Calculated properties

| compound | symmetry | functional | remark | result |
|---|---|---|---|---|
| fcc Cu(100)/orthorhombic AlGaN2(010) [wurtzite (10-10)] stack | - | r2SCAN+rVV10 | - | shortest nearest-neighbor distance across the interface 1.97 Å; potential step due to the interface dipole -0.0284 eV |
| bcc Mo(110)/double perovskite Ca3WO6(001) stack, coincidence cell 3 | - | r2SCAN+rVV10 | - | shortest nearest-neighbor distance across the interface 2.01 Å; potential step due to the interface dipole 1.44 eV |
| film of anti-PbCl2-type Cs2S(100) on tetragonal ZnGeP2(100) | - | r2SCAN+rVV10 with HSE06 band edges | - | valence band offset of Cs2S with respect to ZnGeP2 -1.57 eV; conduction band offset of Cs2S with respect to ZnGeP2 -0.218 eV |
| hexagonal BeO(10-10)/tetragonal Ga2Te5(121) stack | - | r2SCAN+rVV10 | - | work of separation per unit area 0.534 J m⁻²; shortest nearest-neighbor distance across the interface 2.03 Å; potential step due to the interface dipole -0.141 eV |
| Pcca BiGaO3(010) on P63/mmc WS2(0001) | - | r2SCAN+rVV10 with HSE06 band edges | - | valence band offset of BiGaO3 with respect to WS2 0.0350 eV; conduction band offset of BiGaO3 with respect to WS2 1.47 eV |
| CaPt4Ga2 | P42/mnm | r²SCAN | - | magnetization M 0.0 μB/atom |
| orthorhombic perovskite NaMgF3(001)/rhombohedral BiFeO3(11-20) stack | - | r2SCAN+rVV10 | - | work of separation per unit area 1.73 J m⁻²; shortest nearest-neighbor distance across the interface 1.99 Å; potential step due to the interface dipole -0.835 eV |
| hexagonal Be(10-10)/hexagonal Mg3BN3(10-10) stack | - | r2SCAN+rVV10 | this method failed a lab check: work of separation | work of separation per unit area 1.36 J m⁻² |
| trigonal HfS2(0001)/tetragonal PtS(100) stack | - | r2SCAN+rVV10 | - | work of separation per unit area 0.919 J m⁻²; shortest nearest-neighbor distance across the interface 2.39 Å; potential step due to the interface dipole 0.399 eV |
| SnS/ZnPS3 vdW heterojunction | - | r2SCAN+rVV10 | - | interfacial binding energy (Eb) 15.3 meV/Å²; d_interlayer 3.44 Å; interface dipole barrier 0.0769 eV |
| fcc Al(110)/tetragonal MnIr(110) stack | - | r2SCAN+rVV10 | - | work of separation per unit area 4.05 J m⁻²; shortest nearest-neighbor distance across the interface 2.40 Å; work function of Al minus that of MnIr -0.909 eV |
| rhombohedral Ge4As2Te7(0001)/cubic GaAs(111)A stack, coincidence cell 2 | - | r2SCAN+rVV10 | - | work of separation per unit area 0.444 J m⁻²; shortest nearest-neighbor distance across the interface 2.97 Å; potential step due to the interface dipole -0.315 eV |